compound & space group & case & theory & remark & result & observed \\
\hline
cubic CoIn$_{2}$ & Fm$\bar{3}$m & constrained to the PdIn$_{2}$ lattice & r²SCAN & - & net magnetic moment μ 0.58 μB/atom & - \\
C12H16ZnN2S8 & C2/m & - & HSE06+D3(BJ) & - & theoretical minimum direct energy gap 2.146 eV & - \\
tetragonal PbZn$_{4}$SSe$_{4}$ & I$\bar{4}$m2 & - & GW (G0W0@HSE06) & - & theoretical electronic band gap 1.67 eV & - \\
ScPd6Si2 & P-62m & - & r2SCAN+rVV10 & - & DOS within ~0.2 eV of E$_{F}$ 0.223 states/eV per atom & - \\
TiPt2Al5 & I4/mmm & -2.4% uniaxial strain along [100] & HSE & - & theoretical electronic band gap 0.00 eV & - \\
W3Ni & Pm-3n & - & GGA-PBEsol & - & cell volume per atom 14.4 Å^3/atom & - \\
monoclinic Pd$_{3}$Co$_{4}$Ru & Cm & - & PET-OMat-S (machine-learned potential) & - & lowest zone-centre optic mode frequency (negative when imaginary) 56.63 1/cm & - \\
C11H24Cl6In2Te2 & P-1 & - & DD-RSH-CAM & - & theoretical electronic band gap 6.22 eV & - \\
Ni2CoAuSe8 & C2/m & - & r²SCAN & - & E$_{form}$ -0.22 eV/atom & - \\
monoclinic C$_{4}$H$_{9}$PO$_{4}$Te & Pc & - & MACE-MPA-0+D3(BJ) (machine-learned potential) & - & cell volume per atom 12.3 Å^3/atom & - \\
Ag4TeS5 & I4/m & - & r²SCAN & - & cell volume per atom 19.4 Å^3/atom & - \\
triclinic C$_{24}$H$_{18}$NPS & P$\bar{1}$ & pressurized to 1 GPa & RS-DDH & - & theoretical electronic band gap 4.68 eV & - \\
rhombohedral MgCd$_{6}$S$_{7}$ & R3m & - & PET-OMAD-S (machine-learned potential) & - & B$_{0}$ 59 GPa & - \\
tetragonal FePd$_{2}$Au & P4/mmm & moments aligned ↑↑↓ & r²SCAN & - & DOS within ~0.4 eV of E$_{F}$ 0.631 states/eV per atom; spin polarisation near the Fermi level -16.49 %; largest single-site spin moment (m$_{max}$) 3.512 Bohr magnetons; relative energy ΔE (FM start = 0) 103.2 meV per Fe atom & - \\
rhombohedral Pb$_{2}$Si$_{6}$C$_{7}$Ge & R3m & - & PET-OMAD-S (machine-learned potential) & without LO-TO splitting & highest Γ-point phonon frequency 867 1/cm & - \\
tetragonal Ti$_{2}$Ru$_{2}$Co$_{2}$ZnAl & P$\bar{4}$m2 & - & r2SCAN+rVV10 & - & DOS within ~0.2 eV of E$_{F}$ 0.658 states/eV per atom & - \\
orthorhombic NbPd$_{6}$Cu & Amm2 & (010) plane strained biaxially by +3% & GGA-PBEsol & - & cell volume per atom 15.0 Å^3/atom & - \\
K3Mg2F7 & I4/mmm & - & r²SCAN & - & average electron effective mass 0.61 m_e & - \\
rock-salt HgO & Fm-3m & - & MS1 & - & DOS within ~0.2 eV of E$_{F}$ 0.394 states/eV per atom; average electron speed at the Fermi level 3.128 10⁵ m/s & - \\
trigonal Mg$_{2}$BeCd$_{3}$Se$_{6}$ & P3m1 & - & PET-OMat-S (machine-learned potential) & - & cell volume per atom 26.8 Å^3/atom & - \\
CrB-type MnB & - & (010) plane strained biaxially by -0.8% & HISS & - & theoretical electronic band gap 0.00 eV & unstrained MnB (Pnma): band gap = 0 eV (a metal, no gap) \\
fcc Ar & Fm-3m & - & PET-MAD-S 1.6+D3(BJ) (machine-learned potential) & - & cell volume per atom 37.2 Å^3/atom & - \\
orthorhombic PbCdSn$_{2}$Te$_{4}$ & Imma & - & AM05 & - & DOS within ~0.4 eV of E$_{F}$ 0.225 states/eV per atom & - \\
Ti2CrCoPt2Al2 & Pmmm & +0.75% uniaxial strain along [100] & GGA-PBEsol & - & DOS within ~0.2 eV of E$_{F}$ 0.464 states/eV per atom; spin polarisation near the Fermi level 9.84 %; largest single-site spin moment (m$_{max}$) 0.669 Bohr magnetons; strain energy 0.435 meV per atom; longitudinal stress in uniaxial tension (+) or compression (−) 1.513 GPa & - \\